Calculated properties

[HSE03] R-niobia(010) surface, 5.7 Å thick film: theoretical smallest direct gap = 3.909 eV [experimental value: bulk Nb2O5 (orthorhombic, Pbam): band gap = 3.5 eV]
[HSE06 hybrid DFT] ordered In0.25Al0.75Sb (space group Cm): theoretical smallest direct gap = 1.624 eV
[HISS+SOC] La2WO6 (space group Pmn21): theoretical smallest direct gap = 5.096 eV
[MS1] Mg2PbF6 (space group P-31m): theoretical smallest direct gap = 5.679 eV
[r2SCAN meta-GGA] Ca2LaBiO6 (space group R-3), (11-20) surface, 9.0 Å film: theoretical smallest direct gap = 1.968 eV
[HISS+SOC] Pb7S2Se2Te3(110) surface (space group P-1), 8.5 Å thick film: theoretical smallest direct gap = 1.062 eV
[HISS] Tl5BiTe4 (space group C2/m): theoretical smallest direct gap = 0.933 eV, hole mass (harmonic mean over directions) = 0.250 m_e
[r2SCAN meta-GGA] PdAsS (space group P213), (001) surface, 11.8 Å film (remark: doubtful: the gap is so narrow that the bands may be crossed or inverted): theoretical smallest direct gap = 0.254 eV
[HSE06 hybrid DFT] baddeleyite-type scandium oxide fluoride(010) surface, 10.2 Å thick film: theoretical smallest direct gap = 3.512 eV
[HISS] Mg2Zn3S4Se(010) surface (space group Imm2), 7.8 Å thick film: theoretical smallest direct gap = 3.897 eV
[DFT (PBEsol)] CdSn3Se4(110) surface (space group P4/mmm), 5.9 Å thick film: theoretical smallest direct gap = 0.666 eV
[HISS] YHOSe (space group P21/m), (100) surface, 5.1 Å film: theoretical smallest direct gap = 4.116 eV
[GW (G₀W₀@r2SCAN)] Cu2CdGeS3Te(010) surface (space group Cm), 7.9 Å thick film: theoretical smallest direct gap = 2.659 eV
[HSE06 hybrid DFT] NaLiZnO2(100) surface (space group C2/m), 21.1 Å thick film: theoretical smallest direct gap = 3.385 eV
[HISS] AuGaS2(010) surface (space group Cc), 12.6 Å thick film: theoretical smallest direct gap = 2.967 eV
[HISS] anticotunnite lithium sulphide(010) surface, 3.8 Å thick film: theoretical smallest direct gap = 3.872 eV